First-principles data

formula & space group & method & remark & result \\
\hline
CdZn3SeS3 & Amm2 & DFT (PBEsol) & - & hole effective mass (harmonic mean over directions) 0.325 m_0; Hill shear modulus 26.93 GPa; VRH-averaged elastic modulus E 71.46 GPa; maximum phonon frequency at Γ (simulation cell) 310.8 cm-1; isotropic Poisson ratio (VRH) 0.327; longitudinal wave speed c$_{L}$ in a polycrystal 4.712 km s⁻¹ \\
Ba$_{2}$CdSeO$_{6}$ & Fm$\bar{3}$m & mBEEF & doubtful & hole effective mass (harmonic mean over directions) 1.613 m_0 \\
Ba$_{3}$MgN$_{2}$O & P4/mmm & HLE17 & - & hole effective mass (harmonic mean over directions) 0.872 m_0 \\
AgCd2GaO4 & Pmn21 & r2SCAN meta-GGA & doubtful & hole effective mass (harmonic mean over directions) 3.304 m_0 \\
Al$_{5}$Bi$_{2}$AsSe$_{3}$ & Pmm2 & MS1 & - & hole effective mass (harmonic mean over directions) 0.259 m_0; excess enthalpy over a mechanical mixture of Pmm2 Al$_{5}$As$_{3}$Se$_{3}$ and Pmm2 Al$_{5}$Bi$_{3}$Se$_{3}$ 17.89 meV per atom \\
In$_{2}$TeS$_{4}$ & C2/m & rVV10 & - & hole effective mass (harmonic mean over directions) 0.721 m_0; Hill shear modulus 10.36 GPa; VRH-averaged elastic modulus E 26.66 GPa; isotropic Poisson ratio (VRH) 0.286 \\
CaPbSe2 & R-3m & HLE17 & - & hole effective mass (harmonic mean over directions) 0.379 m_0 \\
Pb$_{2}$AlTaO$_{6}$ & Fm$\bar{3}$m & MS2 & - & hole effective mass (harmonic mean over directions) 0.424 m_0 \\
CaLaAgSe$_{3}$ & P2$_{1}$/m & r2SCAN meta-GGA & - & hole effective mass (harmonic mean over directions) 0.699 m_0 \\
Rb$_{2}$NbMnF$_{6}$ & Fm$\bar{3}$m & DFT (PBEsol) & doubtful & hole effective mass (harmonic mean over directions) 7.203 m_0 \\
calcium selenate (CaSeO$_{4}$) & I4$_{1}$/amd & mBEEF & doubtful & hole effective mass (harmonic mean over directions) 3.746 m_0 \\
Fr2Na3Cl5 & C2/m & DFT (PBEsol) & doubtful & hole effective mass (harmonic mean over directions) 3.447 m_0 \\